Computed values

crystal, space group, system, method, remark, isotropic ²⁹Si hyperfine coupling a [MHz], axial ²⁹Si hyperfine coupling b (A∥ = a + 2b) [MHz]
4H-SiC, P63mc, "P on C's site next to vanadium (V, which isn't a vacancy) on Si's site, 4H polytype, charge +1, spin 1/2, on the quasi-cubic site of C and the quasi-cubic site of Si, about Cs symmetry, nucleus: Si with 3 C at 1.86 to 1.87 Å and 1 P at 2.17 Å, 3.76 Å from the atom with the most spin, mean of 2 alike", r2SCAN on HSE06 geometries, the isotropic part lacks core polarization, -11.7, -1.24